Calculated properties

Formula  Symmetry  System  Method  Remark  Result
PdNi7  Pmmm  +1.5% biaxial strain in the (001) plane, other dimensions held  MEAM (force field)  -  total energy per atom referenced to zero strain 6.622 meV atom⁻¹; direction-averaged in-plane stress σ_ip (positive for tension) 5.916 GPa
CuZr  Cmcm  +3% biaxial strain in the (100) plane  EAM (force field)  doubtful: it relaxed to a cell whose proportions differ from the given one's by over 8%  total energy per atom referenced to zero strain 18.33 meV atom⁻¹; direction-averaged in-plane stress σ_ip (positive for tension) 5.450 GPa
monoclinic SnCSi₂O₈  C2, no. 5  +3% biaxial strain parallel to (010), zero out-of-plane strain  CHGNet 0.3.0 (machine-learned potential)  -  total energy per atom referenced to zero strain 4.450 meV atom⁻¹; direction-averaged in-plane stress σ_ip (positive for tension) 1.802 GPa
rock-salt InN  Fm-3m  -0.75% uniaxial strain along [001]  r2SCAN  -  total energy per atom referenced to zero strain 0.537 meV atom⁻¹; σ_uniaxial (tensile > 0) -1.618 GPa
PbSiGe2  P-4m2  +1% uniaxial strain along [110], other dimensions held  AM05  -  total energy per atom referenced to zero strain 0.659 meV atom⁻¹; σ_uniaxial (tensile > 0) 0.824 GPa
rhombohedral K₂ClBr  R-3m, no. 166  (0001) plane strained biaxially by -3%  vdW-DF2  -  total energy per atom referenced to zero strain 4.954 meV atom⁻¹; direction-averaged in-plane stress σ_ip (positive for tension) -0.787 GPa
trigonal W₂Mo  P-3m1, no. 164  (0001) plane strained biaxially by -1.5%  EAM (force field)  -  total energy per atom referenced to zero strain 11.77 meV atom⁻¹; direction-averaged in-plane stress σ_ip (positive for tension) -7.988 GPa
alpha-gallium nitride  -  (0001) plane strained biaxially by -0.75%  Tersoff (force field)  -  total energy per atom referenced to zero strain 1.708 meV atom⁻¹; direction-averaged in-plane stress σ_ip (positive for tension) -3.233 GPa
hexagonal K₅AgS₃  P-62m, no. 189  (0001) plane strained biaxially by +1.5%  PBE  -  total energy per atom referenced to zero strain 1.584 meV atom⁻¹; direction-averaged in-plane stress σ_ip (positive for tension) 0.764 GPa
CdZn2O3  Cm  +0.75% uniaxial strain along [100]  PBE  -  total energy per atom referenced to zero strain 0.159 meV atom⁻¹; σ_uniaxial (tensile > 0) 0.696 GPa
PbFI  -  2D form, +0.75% equibiaxial in-plane strain  vdW-DF-cx  -  total energy per atom referenced to zero strain 0.649 meV atom⁻¹; mean in-plane 2D stress (positive = tensile) 0.442 N/m
zinc-blende gallium arsenide  -  (110) plane strained biaxially by -1%  PBE  -  total energy per atom referenced to zero strain 2.095 meV atom⁻¹; direction-averaged in-plane stress σ_ip (positive for tension) -1.401 GPa
GeSi2O6  C2  +3% uniaxial strain along [100]  PBE  -  total energy per atom referenced to zero strain 2.424 meV atom⁻¹; σ_uniaxial (tensile > 0) 1.907 GPa
2H-zinc sulfide  -  under uniaxial strain of -2.4% in the [11-20] direction  Stillinger-Weber (force field)  -  total energy per atom referenced to zero strain 2.889 meV atom⁻¹; σ_uniaxial (tensile > 0) -2.270 GPa
hexagonal HCdOCl  P6₃mc, no. 186  under uniaxial strain of +2.4% in the [11-20] direction  PBE  -  total energy per atom referenced to zero strain 1.509 meV atom⁻¹; σ_uniaxial (tensile > 0) 1.308 GPa
trigonal WMoS₃Se  P3m1, no. 156  (0001) plane strained biaxially by +1%  GFN1-xTB (tight binding)  -  total energy per atom referenced to zero strain 2.199 meV atom⁻¹; direction-averaged in-plane stress σ_ip (positive for tension) 1.956 GPa